Relaxed structures from a DFT study of an O vacancy near the interface of amorphous La2O3 on amorphous HfO2

They can include metastable forms and reference structures, such as a clean host or a free molecule. Learned potentials proposed many of the starting structures, and made any amorphous part.

A reaction's end (H2Hf40La36O133), relaxed in r2SCAN under constraints:
211
Lattice="11 0 0 0 11 0 0 0 24.8596" pbc="T T T"
La 1.997 9.144 0.107
La 1.21 4.643 0.341
O 4.415 6.144 0.282
Hf 9.67 7.09 0.348
O 8.268 2.136 0.373
O 0.589 7.355 0.847
La 7.594 10.524 0.925
O 0.703 10.768 0.916
La 4.347 1.932 1.083
O 0.298 2.973 1.512
La 7.587 4.356 1.46
O 8.874 8.477 1.482
O 5.887 8.574 1.581
O 9.547 5.574 1.696
O 2.893 8.503 2.096
O 5.99 0.603 2.255
O 3.579 3.832 2.309
La 3.989 6.004 2.791
La 0.719 0.803 2.989
O 6.335 5.722 3.031
O 3.222 0.844 3.079
La 0.692 8.03 3.279
La 4.524 9.806 3.253
O 9.452 0.127 3.407
O 8.152 3.498 3.549
La 7.632 7.739 3.462
La 10.572 4.3 3.714
O 1.531 5.967 3.8
La 7.546 1.248 3.996
La 3.424 2.773 4.497
O 9.682 7.857 4.487
O 6.557 9.469 4.533
O 1.074 10.044 4.509
O 0.938 2.599 4.563
O 4.215 4.937 5.018
O 3.815 8.365 5.128
O 5.737 2.276 5.238
La 6.557 4.551 5.294
La 9.848 10.09 5.729
O 7.261 6.714 5.822
O 9.995 4.412 5.895
O 8.442 0.941 6.189
La 2.521 6.496 6.213
La 2.633 10.478 6.317
O 0.612 7.758 6.54
O 2.812 2.001 6.721
La 9.552 6.603 6.651
La 5.636 8.294 6.664
La 0.492 2.644 6.941
O 0.506 10.951 7.234
O 5.012 10.582 7.264
La 6.557 1.311 7.399
O 1.658 4.636 7.602
O 4.325 6.063 7.735
O 9.025 8.861 7.699
O 6.443 3.659 7.819
O 3.01 8.796 7.984
La 3.852 3.723 8.087
La 0.615 8.874 8.595
O 9.606 6.004 8.947
O 5.844 8.266 9.174
O 0.595 2.417 9.407
O 7.43 0.339 9.553
O 4.404 1.716 9.573
La 7.72 4.778 9.579
La 4.328 10.11 9.557
La 8.013 8.992 9.765
La 0.562 4.983 9.926
La 3.901 6.753 9.894
O 1.615 7.172 10.049
O 2 10.438 10.086
La 9.834 0.986 10.167
O 2.977 4.354 10.263
H 4.218 2.316 10.351
O 10.214 9.601 10.454
O 9.126 3.316 10.555
La 2.142 1.458 10.983
O 5.963 4.082 11.154
La 6.391 1.709 11.353
O 3.815 8.566 11.585
O 7.874 5.997 11.698
La 1.293 8.887 11.831
H 4.091 2.146 12.008
O 8.534 1.13 12.178
O 0.153 1.282 12.294
O 4.524 5.961 12.263
O 0.943 4.623 12.403
O 10.826 7.075 12.376
O 7.713 9.557 12.368
La 3.231 4.112 12.63
Hf 6.452 5.147 12.81
La 9.734 3.177 12.914
La 8.713 7.667 13.104
O 2.19 10.871 13.174
Hf 4.255 7.683 13.311
O 7.306 3.315 13.351
O 6.193 0.797 13.584
O 2.253 7.473 13.617
O 6.266 7.198 13.682
Hf 8.191 10.953 13.697
Hf 4.133 0.217 13.778
Hf 0.753 6.146 13.843
O 9.988 9.821 14.16
Hf 0.552 0.553 14.26
O 5.24 4.356 14.426
O 4.522 9.382 14.443
O 9.664 1.444 14.608
O 1.311 2.304 14.68
O 10.612 4.545 14.738
O 7.915 5.804 14.813
O 4.231 1.875 14.883
Hf 6.327 2.45 14.918
O 2.401 5.027 14.871
O 10.337 7.199 15.042
O 7.697 8.946 15.437
O 4.47 7.013 15.468
O 7.53 0.751 15.697
Hf 6.581 7.103 15.735
O 2.673 10.771 15.93
Hf 1.15 3.734 16.021
O 8.098 3.32 16.074
Hf 4.146 4.878 16.074
Hf 9.75 8.865 16.095
Hf 9.368 5.364 16.158
O 0.003 10.977 16.266
Hf 3.953 9.067 16.419
O 5.13 10.977 16.488
Hf 9.318 1.396 16.731
O 5.466 2.95 16.801
O 2.968 3.376 16.805
O 0.383 5.639 16.909
O 8.685 7.136 17.05
Hf 6.85 10.227 17.039
Hf 3.772 1.47 17.076
O 10.7 2.885 17.178
O 5.943 5.525 17.181
O 2.245 8.304 17.205
O 5.774 8.415 17.212
O 8.845 10.369 17.453
O 3.339 5.975 17.62
Hf 1.468 10.286 17.592
O 10.877 8.851 17.777
Hf 7.092 3.615 17.857
O 1.89 1.333 18.037
O 8.75 4.825 18.07
O 7.873 1.767 18.21
Hf 1.431 6.593 18.298
O 3.509 10.222 18.28
Hf 4.835 6.209 18.942
O 10.107 1.012 19.046
O 1.446 4.436 18.977
O 6.272 10.273 18.989
O 4.627 1.648 19.105
Hf 0.598 2.569 19.16
Hf 8.892 6.465 19.201
O 8.489 8.454 19.245
Hf 9.857 9.968 19.341
O 6.848 6.469 19.62
O 0.927 10.302 19.603
O 10.862 6.891 19.667
O 4.466 4.516 19.816
O 7.039 3.394 19.866
Hf 4.488 10.758 19.93
O 2.709 6.6 20.073
O 4.782 7.891 20.077
Hf 6.685 8.57 20.147
Hf 8.44 1.824 20.345
O 9.961 3.23 20.322
O 1.73 2.554 20.844
Hf 5.261 2.795 20.767
Hf 2.437 4.633 20.804
O 8.518 10.731 20.797
O 3.165 9.612 21.162
O 9.064 5.805 21.293
O 10.352 9.058 21.255
O 5.753 9.912 21.403
O 0.652 5.147 21.496
Hf 1.235 9.896 21.5
O 4.131 1.019 21.645
O 6.712 1.64 21.628
Hf 3.623 7.606 21.841
O 7.566 7.9 21.805
Hf 10.833 6.969 21.941
O 3.74 3.466 22.006
Hf 10.114 3.991 22.283
O 6.129 4.199 22.306
O 9.083 2.154 22.425
O 1.549 8.069 22.442
Hf 7.364 5.903 22.514
Hf 8.574 9.521 22.54
O 2.999 5.803 22.568
O 1.088 0.393 22.71
O 5.389 6.649 22.69
Hf 2.483 1.978 22.804
Hf 5.003 10.675 23.115
O 0.645 3.077 23.37
O 8.402 4.357 23.446
O 9.698 8.028 23.371
Hf 7.256 2.532 23.492
Hf 4.511 4.74 23.598
O 4.123 8.785 23.646
O 10.626 5.7 23.659
O 6.707 9.4 23.836
O 9.083 10.679 23.984
O 3.367 0.541 24.123
O 6.056 0.953 24.194
O 3.074 3.353 24.345
O 7.425 6.591 24.468
La 10.476 1.386 24.581
Hf 5.694 7.721 24.658
O 5.848 3.607 24.777

A reaction's end (H2Hf40La36O133), relaxed in r2SCAN under constraints:
211
Lattice="11 0 0 0 11 0 0 0 24.8596" pbc="T T T"
La 1.984 9.157 0.095
La 1.217 4.695 0.329
O 4.427 6.167 0.288
Hf 9.678 7.11 0.344
O 8.279 2.171 0.366
O 0.596 7.355 0.862
La 7.614 10.543 0.916
O 0.727 10.822 0.868
La 4.37 1.942 1.098
O 8.87 8.512 1.445
O 0.323 3.01 1.508
La 7.591 4.355 1.467
O 5.913 8.572 1.577
O 9.52 5.617 1.714
O 2.904 8.543 2.063
O 6.012 0.596 2.258
O 3.73 3.793 2.362
La 4.04 6.002 2.842
La 0.763 0.782 2.967
O 3.253 0.826 3.127
O 6.381 5.709 3.05
La 4.567 9.782 3.231
La 0.802 7.945 3.333
O 9.487 0.142 3.377
La 7.701 7.702 3.413
O 8.164 3.475 3.548
La 10.607 4.253 3.699
O 1.58 5.842 3.74
La 7.576 1.23 3.999
La 3.465 2.763 4.537
O 9.738 7.83 4.458
O 6.622 9.416 4.516
O 1.101 10.006 4.474
O 0.982 2.558 4.556
O 4.283 4.941 5.027
O 3.885 8.186 4.988
O 5.778 2.257 5.26
La 6.596 4.506 5.288
La 9.877 10.059 5.684
O 7.33 6.653 5.81
O 10.036 4.35 5.892
O 8.498 0.91 6.178
La 2.651 10.437 6.229
La 2.624 6.376 6.335
O 0.686 7.651 6.491
La 5.697 8.223 6.545
La 9.617 6.55 6.617
O 2.851 1.9 6.74
La 0.519 2.584 6.93
O 5.071 10.458 7.125
O 0.572 10.855 7.187
La 6.595 1.224 7.404
O 9.111 8.826 7.65
O 1.692 4.518 7.655
O 3.05 8.671 7.83
O 4.339 5.809 7.882
O 6.484 3.511 7.965
La 3.893 3.468 8.303
La 0.645 8.805 8.543
O 9.641 6.034 8.931
O 5.925 8.137 9.091
O 0.61 2.343 9.373
La 4.357 9.954 9.353
O 7.476 0.277 9.512
O 4.452 1.379 9.635
La 7.734 4.835 9.555
La 8.059 8.967 9.693
La 0.558 4.894 9.916
La 3.955 6.583 9.982
O 1.673 7.083 10.019
O 2.099 10.327 10.035
La 9.795 1.005 10.197
O 2.91 4.116 10.411
O 10.255 9.617 10.408
O 9.218 3.423 10.534
La 2.222 1.383 10.852
O 5.93 4.135 11.096
La 6.207 1.795 11.273
O 3.842 8.47 11.555
O 7.832 6.011 11.712
La 1.32 8.843 11.775
H 5.076 10.339 11.821
H 4.581 10.951 11.823
O 8.424 1.216 12.139
O 0.128 1.35 12.254
O 7.657 9.6 12.348
O 0.892 4.669 12.445
O 4.413 5.876 12.367
O 10.791 7.122 12.385
La 3.09 4.004 12.809
Hf 6.382 5.17 12.805
La 9.667 3.259 12.891
La 8.665 7.712 13.09
O 2.151 10.861 13.136
O 7.235 3.354 13.335
Hf 4.214 7.675 13.34
Hf 8.102 0.025 13.645
O 6.082 0.834 13.612
O 2.207 7.518 13.643
O 6.225 7.215 13.671
Hf 0.711 6.2 13.86
Hf 3.992 0.363 13.985
O 9.913 9.896 14.136
Hf 0.492 0.605 14.166
O 4.443 9.415 14.408
O 5.245 4.413 14.491
O 9.629 1.521 14.567
O 1.326 2.338 14.649
O 10.587 4.578 14.752
O 7.899 5.854 14.813
Hf 6.296 2.517 14.932
O 2.38 5.064 14.91
O 4.18 2.031 15.002
O 10.296 7.254 15.039
O 7.655 8.986 15.434
O 4.452 7.053 15.489
O 7.509 0.81 15.676
Hf 6.564 7.135 15.74
O 2.685 10.856 15.863
Hf 1.124 3.751 16.019
O 8.072 3.373 16.064
Hf 4.135 4.903 16.128
Hf 9.715 8.936 16.065
O 10.987 0.037 16.219
Hf 9.351 5.423 16.157
O 5.112 0.035 16.421
Hf 3.948 9.094 16.393
Hf 9.301 1.443 16.682
O 5.454 3.019 16.858
O 2.924 3.432 16.873
O 0.375 5.687 16.906
O 8.657 7.186 17.048
Hf 6.828 10.283 17.019
Hf 3.77 1.535 17.147
O 10.679 2.918 17.182
O 5.937 5.582 17.204
O 2.233 8.369 17.187
O 5.756 8.47 17.204
O 8.826 10.436 17.434
Hf 1.453 10.344 17.548
O 3.338 6.04 17.641
O 10.853 8.921 17.736
Hf 7.103 3.663 17.874
O 1.86 1.376 18.033
O 8.754 4.877 18.072
O 7.897 1.822 18.203
O 3.505 10.32 18.235
Hf 1.424 6.628 18.299
O 1.426 4.503 18.992
Hf 4.838 6.258 18.964
O 6.251 10.329 18.969
O 10.117 1.044 19.104
O 4.619 1.693 19.121
Hf 0.58 2.625 19.169
Hf 8.886 6.521 19.196
O 8.48 8.506 19.225
Hf 9.859 10.005 19.326
O 6.848 6.516 19.636
O 0.94 10.3 19.565
O 10.859 6.957 19.659
O 4.463 4.558 19.828
O 7.04 3.426 19.877
Hf 4.472 10.792 19.93
O 2.715 6.645 20.087
O 4.783 7.954 20.072
Hf 6.689 8.633 20.145
Hf 8.442 1.853 20.35
O 9.949 3.288 20.314
O 1.729 2.604 20.836
Hf 5.262 2.838 20.786
Hf 2.435 4.677 20.815
O 8.487 10.749 20.783
O 10.347 9.11 21.247
O 3.162 9.65 21.151
O 9.067 5.855 21.287
O 5.748 9.964 21.395
O 0.648 5.2 21.496
Hf 1.232 9.939 21.478
O 4.128 1.059 21.641
O 6.711 1.673 21.635
Hf 3.619 7.643 21.842
O 7.567 7.944 21.798
Hf 10.827 7.016 21.937
O 3.734 3.505 22.017
Hf 10.114 4.033 22.276
O 6.123 4.233 22.304
O 9.092 2.186 22.413
O 1.546 8.115 22.432
Hf 7.359 5.94 22.497
Hf 8.577 9.56 22.535
O 2.992 5.842 22.585
O 1.087 0.443 22.677
O 5.384 6.683 22.677
Hf 2.485 2.014 22.809
Hf 5.005 10.711 23.116
O 0.653 3.125 23.361
O 8.4 4.39 23.425
O 9.711 8.075 23.372
Hf 7.261 2.562 23.49
Hf 4.513 4.768 23.613
O 4.121 8.819 23.642
O 10.621 5.737 23.659
O 6.706 9.433 23.829
O 9.086 10.73 23.969
O 3.367 0.575 24.111
O 6.062 0.982 24.197
O 3.08 3.388 24.366
O 7.426 6.622 24.446
La 10.485 1.431 24.572
Hf 5.695 7.746 24.648
O 5.858 3.628 24.769

A reaction's end (H2Hf40La36O133), relaxed in r2SCAN:
211
Lattice="11 0 0 0 11 0 0 0 24.8596" pbc="T T T"
La 1.989 9.15 0.103
La 1.215 4.683 0.322
O 4.422 6.16 0.282
Hf 9.679 7.109 0.349
O 8.278 2.164 0.363
O 0.595 7.359 0.869
La 7.605 10.538 0.912
O 0.723 10.809 0.877
La 4.369 1.936 1.088
O 0.323 3.002 1.505
La 7.594 4.354 1.466
O 8.861 8.503 1.453
O 5.902 8.572 1.578
O 9.532 5.6 1.701
O 2.904 8.531 2.08
O 6.016 0.597 2.26
O 3.703 3.798 2.346
La 4.035 5.99 2.822
La 0.766 0.782 2.973
O 6.376 5.712 3.047
O 3.256 0.833 3.093
La 4.559 9.787 3.247
La 0.8 7.967 3.346
O 9.495 0.139 3.402
La 7.684 7.714 3.436
O 8.169 3.48 3.553
La 10.607 4.263 3.698
O 1.581 5.868 3.777
La 7.58 1.234 4.001
La 3.467 2.752 4.526
O 9.73 7.838 4.469
O 6.594 9.418 4.527
O 1.121 10.023 4.494
O 0.983 2.57 4.553
O 4.275 4.934 5.014
O 3.846 8.245 5.058
O 5.771 2.248 5.256
La 6.587 4.51 5.298
La 9.885 10.072 5.7
O 7.319 6.656 5.827
O 10.049 4.368 5.894
O 8.484 0.908 6.189
La 2.603 6.371 6.304
La 2.668 10.409 6.292
O 0.69 7.681 6.499
La 9.609 6.565 6.62
La 5.665 8.217 6.611
O 2.853 1.92 6.736
La 0.527 2.59 6.922
O 5.062 10.45 7.195
O 0.566 10.868 7.208
La 6.568 1.219 7.402
O 1.685 4.537 7.669
O 9.099 8.834 7.661
O 4.356 5.853 7.84
O 6.477 3.53 7.929
O 3.07 8.661 7.933
La 3.906 3.492 8.285
La 0.649 8.808 8.56
O 9.611 6.048 8.937
O 5.919 8.139 9.141
O 0.607 2.323 9.367
O 7.434 0.282 9.543
La 4.375 9.988 9.497
O 4.446 1.447 9.598
La 7.718 4.818 9.553
La 8.066 8.941 9.701
La 0.54 4.912 9.914
La 3.918 6.62 9.937
O 1.632 7.084 10.035
O 2.066 10.359 10.031
La 9.79 0.991 10.19
O 2.889 4.103 10.4
O 10.247 9.614 10.418
O 9.219 3.412 10.512
La 2.209 1.434 10.799
O 5.921 4.088 11.105
La 6.207 1.719 11.263
O 3.821 8.474 11.537
O 7.837 5.986 11.711
La 1.304 8.871 11.786
H 4.511 10.991 11.894
O 8.434 1.217 12.13
O 0.133 1.359 12.238
O 4.411 5.885 12.334
O 7.675 9.6 12.34
H 3.942 1.9 12.449
O 0.899 4.689 12.435
O 10.788 7.137 12.387
La 3.094 4.021 12.791
Hf 6.377 5.15 12.79
La 9.667 3.263 12.881
La 8.659 7.702 13.09
O 2.152 10.905 13.121
O 7.254 3.36 13.345
Hf 4.219 7.679 13.313
Hf 8.129 0.02 13.639
O 6.114 0.862 13.577
O 2.211 7.535 13.638
O 6.225 7.203 13.656
Hf 4.035 0.304 13.846
Hf 0.713 6.212 13.858
O 9.925 9.892 14.128
Hf 0.502 0.628 14.172
O 4.464 9.413 14.402
O 5.218 4.382 14.457
O 9.633 1.52 14.557
O 1.319 2.362 14.634
O 10.586 4.586 14.742
O 7.894 5.847 14.819
Hf 6.301 2.498 14.924
O 2.378 5.076 14.892
O 4.2 1.951 14.966
O 10.295 7.252 15.036
O 7.662 8.97 15.426
O 4.452 7.047 15.47
O 7.515 0.786 15.662
Hf 6.558 7.13 15.73
O 2.688 10.824 15.867
Hf 1.123 3.766 16.017
O 8.076 3.353 16.064
Hf 4.137 4.904 16.109
Hf 9.723 8.934 16.061
O 10.991 0.036 16.212
Hf 9.35 5.419 16.156
O 5.122 0.01 16.441
Hf 3.945 9.095 16.39
Hf 9.299 1.44 16.686
O 5.452 3.004 16.832
O 2.936 3.42 16.828
O 0.377 5.685 16.899
Hf 6.835 10.261 17.02
Hf 3.771 1.513 17.099
O 8.67 7.182 17.051
O 10.681 2.917 17.169
O 5.934 5.569 17.187
O 2.237 8.355 17.191
O 5.756 8.453 17.202
O 8.831 10.424 17.429
Hf 1.456 10.339 17.545
O 3.336 6.026 17.63
O 10.86 8.916 17.734
Hf 7.095 3.651 17.864
O 1.867 1.371 18.014
O 8.747 4.867 18.066
O 7.885 1.808 18.196
O 3.501 10.3 18.24
Hf 1.426 6.629 18.294
O 1.432 4.486 18.975
Hf 4.835 6.252 18.953
O 6.257 10.313 18.969
O 10.113 1.041 19.071
O 4.624 1.684 19.107
Hf 0.587 2.612 19.157
Hf 8.887 6.512 19.19
O 8.483 8.5 19.228
Hf 9.86 10.001 19.323
O 6.847 6.509 19.621
O 0.938 10.306 19.567
O 10.86 6.947 19.653
O 4.465 4.551 19.816
O 7.041 3.421 19.867
Hf 4.477 10.789 19.92
O 2.713 6.637 20.075
O 4.782 7.938 20.073
Hf 6.687 8.618 20.143
Hf 8.442 1.849 20.343
O 9.954 3.273 20.308
O 1.73 2.593 20.828
Hf 5.261 2.828 20.772
Hf 2.436 4.668 20.803
O 8.502 10.752 20.782
O 3.166 9.645 21.15
O 10.35 9.099 21.244
O 9.068 5.846 21.284
O 5.752 9.956 21.391
O 0.649 5.19 21.487
Hf 1.235 9.931 21.476
O 4.13 1.053 21.635
O 6.712 1.669 21.626
Hf 3.62 7.636 21.84
O 7.569 7.935 21.796
Hf 10.829 7.008 21.935
O 3.736 3.498 22.006
Hf 10.115 4.025 22.27
O 6.126 4.227 22.298
O 9.091 2.182 22.409
O 1.548 8.107 22.43
Hf 7.362 5.933 22.501
Hf 8.58 9.552 22.532
O 2.994 5.833 22.573
O 1.087 0.434 22.677
O 5.387 6.676 22.679
Hf 2.487 2.007 22.8
Hf 5.004 10.702 23.109
O 0.652 3.115 23.356
O 8.404 4.384 23.425
O 9.711 8.066 23.372
Hf 7.261 2.557 23.485
Hf 4.515 4.762 23.602
O 4.121 8.811 23.64
O 10.626 5.732 23.655
O 6.705 9.425 23.827
O 9.085 10.72 23.968
O 3.367 0.568 24.106
O 6.062 0.976 24.189
O 3.081 3.379 24.354
O 7.426 6.614 24.45
La 10.486 1.421 24.571
Hf 5.696 7.74 24.65
O 5.86 3.626 24.765

A reaction's end (H2Hf40La36O133), relaxed in HSE06 under constraints:
211
Lattice="11 0 0 0 11 0 0 0 24.8596" pbc="T T T"
La 1.968 9.267 0.061
O 4.434 6.205 0.297
Hf 9.639 7.178 0.298
O 8.262 2.226 0.351
La 1.122 4.796 0.434
O 0.525 7.548 0.818
La 7.588 10.588 0.882
O 0.737 10.917 0.873
La 4.466 1.964 1.108
La 7.582 4.409 1.389
O 8.81 8.562 1.419
O 0.286 2.988 1.534
O 5.899 8.646 1.541
O 9.55 5.622 1.604
O 2.876 8.638 2.03
O 6.074 0.614 2.316
O 4.293 3.713 2.525
La 4.039 5.97 2.758
O 1.559 5.631 2.891
La 0.841 0.771 2.984
O 6.434 5.835 2.98
O 3.315 0.843 3.184
La 0.865 7.883 3.236
La 4.593 9.786 3.2
O 9.543 0.244 3.446
La 7.767 7.771 3.388
O 8.134 3.518 3.479
La 10.616 4.18 3.601
La 7.624 1.273 4.049
O 9.832 7.786 4.393
O 1.13 9.935 4.418
O 1.098 2.593 4.51
O 6.692 9.445 4.529
La 3.556 2.751 4.589
La 6.561 4.628 5.009
O 4.188 5.072 4.989
O 3.956 8.25 4.973
O 5.888 2.405 5.452
La 9.94 10.029 5.641
O 10.15 4.314 5.821
O 7.377 6.633 5.758
O 8.566 0.864 6.19
La 2.708 10.365 6.186
O 0.782 7.446 6.495
La 5.797 8.288 6.48
La 2.798 6.361 6.576
La 9.672 6.474 6.59
O 2.891 1.823 6.71
La 0.588 2.578 6.883
O 5.106 10.429 7.137
O 0.651 10.723 7.121
La 6.679 1.137 7.446
O 9.221 8.747 7.6
O 1.773 4.431 7.672
O 3.111 8.567 7.775
O 4.455 5.549 8.056
La 3.894 3.287 8.4
La 0.681 8.755 8.501
O 6.515 3.024 8.751
O 9.65 5.908 8.871
O 5.999 8.087 9.041
O 0.592 2.256 9.314
La 4.381 9.823 9.358
O 7.535 0.127 9.473
La 8.128 8.905 9.644
O 4.345 1.21 9.704
La 7.756 4.814 9.681
La 0.562 4.793 9.916
O 1.73 6.976 9.989
O 2.14 10.189 10.007
La 3.996 6.416 10.11
La 9.761 0.997 10.206
O 10.307 9.618 10.334
O 2.899 3.973 10.464
O 9.34 3.48 10.596
La 2.18 1.256 10.848
La 6.157 1.87 11.14
O 5.872 4.195 11.208
O 3.875 8.385 11.549
La 1.339 8.761 11.73
O 7.84 5.982 11.78
H 4.617 10.909 11.787
H 5.069 10.281 11.857
O 8.351 1.254 12.085
O 0.08 1.317 12.243
O 7.687 9.588 12.327
O 10.763 7.135 12.394
O 0.892 4.674 12.454
O 4.353 5.836 12.472
La 9.657 3.255 12.909
La 3.065 3.917 12.86
Hf 6.368 5.171 12.897
La 8.644 7.714 13.125
O 2.105 10.818 13.121
O 7.24 3.361 13.381
Hf 4.186 7.658 13.378
Hf 8.05 0.054 13.591
O 6.043 0.833 13.598
O 2.174 7.525 13.643
O 6.204 7.224 13.7
Hf 0.694 6.194 13.852
Hf 3.954 0.371 13.973
Hf 0.447 0.576 14.143
O 9.868 9.902 14.145
O 4.394 9.418 14.415
O 9.585 1.504 14.537
O 5.226 4.391 14.534
O 1.276 2.328 14.624
O 10.562 4.589 14.757
Hf 6.267 2.5 14.932
O 2.353 5.056 14.919
O 7.864 5.862 14.853
O 4.145 2.029 14.999
O 10.267 7.257 15.051
O 4.43 7.054 15.511
O 7.628 8.981 15.458
O 7.478 0.804 15.662
Hf 6.537 7.147 15.772
O 2.658 10.866 15.866
Hf 1.093 3.736 16.004
O 8.057 3.347 16.073
Hf 4.102 4.908 16.146
Hf 9.687 8.963 16.067
O 10.958 0.052 16.207
Hf 9.349 5.462 16.168
O 5.086 0.042 16.422
Hf 3.915 9.119 16.405
Hf 9.264 1.463 16.652
O 5.431 3.007 16.864
O 2.892 3.433 16.868
O 0.362 5.681 16.914
Hf 6.804 10.295 17.015
Hf 3.745 1.539 17.149
O 8.645 7.209 17.066
O 10.66 2.914 17.188
O 5.902 5.582 17.232
O 2.209 8.388 17.21
O 5.724 8.488 17.21
O 8.8 10.466 17.43
Hf 1.423 10.369 17.548
O 3.32 6.046 17.66
O 10.821 8.966 17.737
Hf 7.086 3.661 17.863
O 1.832 1.395 18.04
O 8.716 4.904 18.064
O 7.897 1.835 18.207
O 3.476 10.358 18.227
Hf 1.409 6.621 18.312
O 1.408 4.522 19.015
Hf 4.812 6.263 18.986
O 6.215 10.345 18.963
O 4.587 1.715 19.13
O 10.099 1.069 19.164
Hf 0.556 2.645 19.184
Hf 8.858 6.546 19.195
O 8.452 8.529 19.232
Hf 9.832 10.031 19.325
O 0.912 10.328 19.56
O 6.823 6.54 19.656
O 10.832 6.982 19.652
O 6.998 3.426 19.865
O 4.418 4.573 19.861
Hf 4.442 10.822 19.927
O 2.693 6.664 20.093
O 4.76 7.965 20.077
Hf 6.658 8.662 20.143
O 9.925 3.325 20.321
Hf 8.424 1.881 20.351
Hf 5.228 2.86 20.799
Hf 2.41 4.698 20.837
O 8.445 10.774 20.778
O 1.699 2.639 20.863
O 3.13 9.676 21.128
O 10.328 9.158 21.241
O 9.049 5.896 21.286
O 5.708 9.991 21.386
O 0.623 5.237 21.504
Hf 1.21 9.985 21.471
O 4.101 1.088 21.644
O 6.682 1.699 21.649
Hf 3.59 7.683 21.835
O 7.538 7.986 21.796
Hf 10.806 7.054 21.925
O 3.702 3.52 22.064
Hf 10.105 4.067 22.282
O 6.089 4.274 22.286
O 9.072 2.225 22.408
O 1.522 8.165 22.423
Hf 7.328 5.976 22.472
Hf 8.551 9.607 22.525
O 2.982 5.879 22.576
O 1.093 0.462 22.71
O 5.359 6.728 22.686
Hf 2.446 2.067 22.865
Hf 4.991 10.767 23.105
O 9.676 8.111 23.335
O 0.626 3.152 23.385
O 8.374 4.431 23.406
Hf 7.249 2.605 23.469
Hf 4.475 4.802 23.622
O 4.104 8.875 23.63
O 10.603 5.795 23.658
O 6.691 9.486 23.811
O 9.082 10.763 23.964
O 3.375 0.635 24.126
O 6.06 1.014 24.215
O 7.404 6.662 24.424
O 3.053 3.473 24.458
La 10.461 1.479 24.593
Hf 5.682 7.797 24.62
O 5.857 3.662 24.732
